First-principles data

a parallel bilayer of GaSe sliding from AbbA BccB to AbbA CaaC stacking (at +2% biaxial strain, sites lettered from the bottom, anions in capitals) was studied in HSE06-D3(BJ) on r²SCAN+rVV10 geometries (remark: not checked against measurements), where its change in the electrostatic potential step (vacuum above minus below) equals 25.8 mV and its switchable 2D polarization (half the magnitude of the change in the vertical dipole per area) equals 0.114 pC/m.

Within r²SCAN on HSE06 geometries, W on Al's site in wurtzite AlN in P63mc (charge -1, spin 2, about Cs symmetry) (remark: sensitive to the k-mesh) is found to have a net spin on all the Al atoms of 0.61 electrons, a net spin on all the N atoms of 0.96 electrons and a net spin on all the W atoms of 2.43 electrons.

Within TASK on r²SCAN geometries, Fd-3m diamond containing 2.8×10²¹ cm⁻³ of substitutional As (1.56% of all C sites) (neutral dopants in a periodic supercell, undoped r2SCAN lattice parameters, without SOC) (remark: not checked against measurements) is found to have a Fermi level above the conduction band edge (undoped host with as many electrons in rigid bands) of 0.440 eV and a density of states at the Fermi level (undoped host with as many electrons in rigid bands) of 1e+22 per eV per cm³.

Within r²SCAN with semicore states, an O atom (bonded to 4 In and 1 Zn at 2.17 to 2.51 Å) in amorphous InGaZnO_x (In/Ga/Zn molar ratio 5/1/3) (no defects, quench #5) (remark: such values missed their lab check; a learned potential made the glass; the sign means little, as η is near 1) is found to have a quadrupole coupling C_Q of ¹⁷O of -1.57 MHz.

Ge on Ga's site with added H near the interface of Al2O3 on GaN(0001) (in the GaN, 3.5 Å away from interface 1 with Al2O3, gallium face (0001)) was studied in HSE06 (remark: one site in one model; the passivant doesn't stay bonded at the defect; its depth differs with its charge; not checked against measurements), where its binding energy (positive if bound) relative to interstitial H 5.1 Å into the GaN (Fermi level at the VBM of GaN) equals 0.98 eV and its binding energy (positive if bound) relative to interstitial H 5.1 Å into the GaN (Fermi level at mid-gap of GaN) equals 0.98 eV.

the aqueous cleavage of the Si-H bond of Si(SiH3)2(OH)-H (a cluster model of silicon) by water (helped by H3PO4) (3 further explicit waters, etchant at 1 mol/L, an alternative to the lowest path found, direct path with no adduct) was studied in ωB97M-V/SMD//B3LYP-D4 (remark: this method missed its lab check), where its Gibbs energy barrier at 25 °C (largest rise from the reactants or any minimum reached first) equals 110.6 kJ/mol.

an extra C atom in amorphous Ta4N (in one cell, at the most stable site, with nearby atoms Ta 2.14, Ta 2.16, Ta 2.21, Ta 2.24, Ta 2.27, Ta 2.30 Å away) was studied in r2SCAN (remark: a learned potential made the glass), where its vibrational frequency of C in the fixed host (lowest of three modes) equals 437 cm⁻¹, its vibrational frequency of C in the fixed host (middle of three modes) equals 607 cm⁻¹ and its vibrational frequency of C in the fixed host (highest of three modes) equals 689 cm⁻¹.

The reaction Si-O + HBr → Si-Br + H-O of one molecule with one Si-O bond in Si36F8O68 model of FSG (SiOF) containing 7 atom % F (for one 1.62 Å bond taken as typical, leaving O linking 2 Si at 142°, attacked Si 4-fold coordinated by O, before uptake of the gas molecule) was studied in r²SCAN+rVV10 (remark: the glass is a bond-switching model), where its Bader charge of the attacked Si equals 3.28 e and its Bader charge of the leaving O equals -1.63 e.

Interstitial H (charge -1; with two electrons trapped on metals) in amorphous Ga-Zn oxide (Ga:Zn = 1:2) was studied in r2SCAN (remark: not checked against measurements; a learned potential made the glass; with the core hole its sign may differ; some sites may ionize in a larger cell; some sites aren't minima in HSE06; most sites include a lasting rearrangement of the glass; most sites are probably less stable than at charge +1), where its scatter (1σ) of the initial-state O 1s binding-energy shift (among 32 sites, each averaged over the O other than a hydroxyl's within 4 Å of the defect, relative to the same atoms without it) equals 0.13 eV.

Within r²SCAN+rVV10, a vacuum-separated Hf0.5Zr0.5O2 (001) slab containing 6 cation planes and constructed from the non-centrosymmetric orthorhombic structure (space group Pca2_1) (polar axis c, Hf and Zr in alternate planes, 1×2 cell, with 2 × (OH⁻ added on the positive face and H⁺ added on the negative face), doped with 1 Y for Hf and 1 interstitial H per 53 Å² cell, dopants in the middle layers) (remark: not checked against measurements) is found to have a mean effective coordination number of Y of 6.7, a mean bond length of Y of 2.273 Å, a mean Bader charge of Y of 2.25 e, a shortest distance from Y to H of 2.85 Å and a mean change in the bond vectors far from the dopants of 0.04 Å.

Sc on La's site in hexagonal La2O3 in P-3m1 (charge -1, spin 1/2, about Cs symmetry, nucleus: La with 7 O at 2.36 to 2.84 Å, 5.34 Å from the atom with the most spin) was studied in DD-PBE0 on HSE06 geometries (remark: hardly checked against measurements for such a metal; the cell is far too small for this state; the orbital term is left out, and may be large; the isotropic part lacks core polarization), where its isotropic ¹³⁹La hyperfine coupling a equals -10.4 MHz and its axial ¹³⁹La hyperfine coupling b (A∥ = a + 2b) equals 3.72 MHz.

A nearest-neighbor W_Hf–Va_O pair in HfZrO4 in Pc (polar orthorhombic phase, Hf and Zr in alternate (001) planes, charge 0, spin 1, on the O site with 2 Hf and 2 Zr at a mean 2.19 Å, about C1 symmetry, nucleus: Hf with 7 O at 2.05 to 2.25 Å, 3.49 Å from the atom with the most spin) was studied in r²SCAN on HSE06 geometries (remark: hardly checked against measurements for such a metal; the isotropic part lacks core polarization), where its isotropic ¹⁷⁷Hf hyperfine coupling a equals 7.18 MHz and its axial ¹⁷⁷Hf hyperfine coupling b (A∥ = a + 2b) equals 0.39 MHz.

Within RPBE//r²SCAN+rVV10, the etch step (*N)SiF3 + HF(g) + NH3(g) → *NH + NH3(g) + SiF4(g) (HF breaking the last Si-N back bond, with NH3 as the proton's relay; once the site has reacted with 2 HF; the site also has a dative bond to *NH2) on NH2/NH-terminated β-Si3N4(10-10) (4.5 NH2/nm², 4.5 NH/nm²) (computational cell spanning 1.32 nm² in the surface plane) (remark: r2SCAN+rVV10 missed its lab check on barriers) is found to have an activation barrier (from the adsorbed state) of 1.00 eV, a transition-state energy (relative to the separated reactants) of 0.24 eV, a reverse barrier (from the adsorbed products) of 1.68 eV and an overall barrier (largest rise from any state to a later one, desorption included) of 1.00 eV.

A surface O atom (bonded to 3 Hf, and to Mo of the adsorbate; 1.6 Å below the adsorbate-free surface's top heavy atom) beside the adsorbed product of the step O-H* + O-MoO2Cl* → (O)2MoO2* + HCl (earlier: MoO2Cl2 binds at O-H and loses Cl as HCl) on hydroxylated (-111) face of monoclinic-phase HfO2 bearing 2.3 terminal and 2.3 bridging OH groups per square nanometer (θ = 0.76 nm⁻²) was studied in r²SCAN+rVV10 (remark: the product may have lower forms), where its shortest bond length O-Hf equals 2.10 Å, its longest bond length O-Hf equals 2.16 Å and its bond length O-Mo (to the adsorbate) equals 2.41 Å.

The etch step (*Si)2(*SiH)Si(OH) + HBr(g) → (*Si)2SiBr(OH) + *SiH2 (HBr breaking the Si-Si dimer bond) on Si(100)-(2×1), with one OH and one H on each dimer, and every OH on the same side of the row (1.18 nm² cell) was studied in RPBE//r²SCAN+rVV10 (remark: not checked against measurements; the surface is metastable, as it has a lower form), where its reaction energy (from the separated reactants to the product) equals -0.24 eV.

Within r²SCAN+rVV10, the ligand transfer Cl* + Al(CH3)3 → CH3* + AlCl(CH3)2, which hands CH3 to a top Co atom (originally bonded to 5 Cl) on CoCl2(10-14) (simulation cell with a 1.49 nm² cross-section parallel to the surface) (remark: this method missed its lab check on barriers; a higher saddle may lie on the way; a lower path may exist) is found to have an activation barrier (from the adsorbed state) of 0.91 eV, a transition-state energy (relative to the separated reactants) of -0.17 eV and an overall barrier (largest rise from any state to a later one, desorption included) of 1.71 eV.

Ba_Al in Ga7AlAs8 in F-43m (ordered alloy, elemental reference states for all atomic chemical potentials) was studied in HSE06 (remark: not checked against measurements), where its formation energy with Fermi level in mid gap equals 2.29 eV, its most stable charge with Fermi level in mid gap equals -1 e, its formation energy with Fermi level at valence band top (charge +1) equals 2.09 eV, its formation energy with Fermi level at valence band top (charge 0) equals 2.31 eV and its formation energy with Fermi level at valence band top (charge -1) equals 3.03 eV.

Ta hopping between interstitial positions in Mo2C in Pbcn (a < c < b) was studied in RPBE on r²SCAN geometries (remark: not checked against measurements), where its migration barrier (in all three dimensions) equals 1.80 eV, its solution energy at the highest saddle (against bulk Ta) equals 6.78 eV, its energy of the true interstitial above the lowest form, where it takes a host atom's site equals 0.84 eV and its migration barrier as a true interstitial, never resting on a host atom's site equals 0.97 eV.

Within TASK, C substituting for Ga near the Si3N4/GaN interfaces on both polar faces (in the GaN, 3.7 Å away from interface 1 with Si3N4, gallium face (0001)) (remark: one site in one model; the same calculation in HSE06 missed its lab check) is found to have a transition level above valence band of GaN (+2/+1) of 0.30 eV and a transition level above valence band of GaN (+1/0) of 2.34 eV.

A nearest-neighbor Ga_Si–Na_i pair in low quartz (SiO2) (charge +1, spin 1/2, about C1 symmetry, nucleus: Si with 4 O at 1.60 to 1.62 Å, 3.68 Å from the atom with the most spin) was studied in DD-PBE0 on HSE06 geometries (remark: HSE06, which gave the structure, may spread the hole too far; the isotropic part lacks core polarization), where its isotropic ²⁹Si hyperfine coupling a equals 2.01 MHz and its axial ²⁹Si hyperfine coupling b (A∥ = a + 2b) equals -0.26 MHz.

Ti_Al point defect in a-Al2O3 sandwiched by Ru(0001) contacts (N = 10.5×10¹³ cm⁻², 2.3 Å from the electrode's outermost plane at interface 1, site with 3 O and 2 Ru bonds) was studied in r2SCAN (remark: one site in one model), where its number of Bader electrons that the electrode gains from the defect equals 0.09, its length of the Ti atom's shortest bond, to O equals 1.840 Å and its Bader charge of the Ti atom equals 1.88 e.

Within r²SCAN on r²SCAN+rVV10 geometries, an Al atom (in AlCl2; bonded to 2 Cl, and to 2 O of the surface) of reacted AlCl3 (split into AlCl2 (on Ga and O) and Cl (on Ga)) on bare β-Ga2O3(010) (coverage 0.73 per nm²) (remark: the surface is metastable, as it has a lower form; other products may be lower) is found to have a Bader charge of Al (ground state) of 2.43 e, a Bader charge of Al (with the core hole, counting its charge) of 2.74 e and an adsorbate's gain of Bader electrons with the core hole (which overstates the charge transfer) of 0.30.

cubic BN (F-43m) doped with S on 1.56% of the N sites (1.3×10²¹ cm⁻³) (neutral dopants in a periodic supercell, undoped r2SCAN lattice parameters, without SOC) was studied in HSE06 on r²SCAN geometries (remark: this method missed its lab check), where its theoretical change in the band gap on doping (between the host-like band edges) equals -0.199 eV.

Within B2GP-PLYP-D3(BJ)//ωB97X-D3(BJ), the gas-phase reaction e + PH2(NiPr2) → PH(NiPr2) + H⁺ + 2e (remark: not checked against measurements) is found to have a thermochemical threshold energy at 0 K of 16.55 eV.

Within r²SCAN+rVV10 with HSE06 band edges, interstitial Mo in galena (PbS) in Fm-3m (with the pure elements as reservoirs) (remark: a lower state may be missing; not checked against measurements) is found to have a formation energy with Fermi level in mid gap of 2.67 eV and a most stable charge with Fermi level in mid gap of 4 e.

Pd substituted for one Si atom 4.5 Å below the Si-terminated hexagonal MoSi2(10-11) surface was studied in rev-vdW-DF2, where its height of Pd above the clean surface's top atoms equals -4.53 Å, its displacement of Pd from the lattice site equals 0.03 Å, its distance from Pd to the nearest Si equals 2.49 Å, its distance from Pd to the nearest Mo equals 2.68 Å, its Bader charge of Pd equals -0.75 e and its largest displacement of a host atom equals 0.17 Å.

Within optB88-vdW//rev-vdW-DF2, atomic Al adsorbed on Al/Rh-terminated RhAl(110) precovered with 4.9 AlCl per nm² (1.01 nm² of surface per periodic cell) (remark: the same calculation in rev-vdW-DF2 missed its lab check on clean surfaces) is found to have a formation energy (against Al(s)) of -0.22 eV and a change in adsorption energy from the clean surface (positive if weaker) of 0.43 eV.

Within PBEsol on HSE06 geometries, Ir on Zn's site in wurtzite ZnO in P63mc (charge +2, spin 1/2, about Cs symmetry, nucleus: O with 4 Zn at 1.94 to 1.98 Å, 5.05 Å from the atom with the most spin, mean of 2 alike) (remark: sensitive to the k-mesh; rough, as it's sensitive to the k-mesh) is found to have an isotropic ¹⁷O hyperfine coupling a of -13.1 MHz and an axial ¹⁷O hyperfine coupling b (A∥ = a + 2b) of -1.05 MHz.

Within HSE06, an O vacancy near the interface of orthorhombic HfO2(100) on amorphous SiO2 (0.6 Å into the amorphous SiO2 from interface 1, at a site bonded to 1 Hf + 1 Si) (remark: one site in one model; the carrier is trapped on other atoms nearby; not converged with the cell's size; this method missed its lab check; includes rebonding) is found to have a mass-weighted displacement ΔQ between the charge states (0/-2) of 10.5 amu^½ Å.

Within LDA, an α-In2Se3-type monolayer of Ga2SeTe2 (Se-Ga-Te-Ga-Te from the bottom) (reversed state with the fourfold cation uppermost, in-plane lattice held at the polar value, polar state having the fourfold cation beneath) (remark: not checked against measurements) is found to have an electrostatic potential step (vacuum above minus below) of 1.242 V.

A surface Ta atom (bonded to 10 Ta, and to Br of the adsorbate; level with the adsorbate-free surface's top heavy atom; one of 3 alike) beside reacted HBr (split into Br (on Ta) and H (on Ta)) on bare Ta(110) (coverage 0.81 per nm²) was studied in PBEsol ΔSCF on r²SCAN+rVV10 geometries (remark: other products may be lower), where its core-level Ta 4f7/2 binding energy (from the Fermi level, calibrated to one measured line) equals 22.02 eV and its core-level Ta 4f7/2 binding-energy shift (relative to the substrate's own line) equals 0.45 eV.

the acid dissociation [WO(C6H4O2)(C6H5O2)(OH)] ⇌ [WO(C6H4O2)2(OH)]⁻ + H⁺ in water (ligand, in any protonation state: catecholate) was studied in r²SCAN-D4/SMD//B3LYP-D4 with 12 explicit outer waters (remark: the same calculation in ωB97M-V/SMD missed its lab check; the method's mean absolute error on like measurements is 2.6 log units), where its pKa at 25 °C equals 1.0.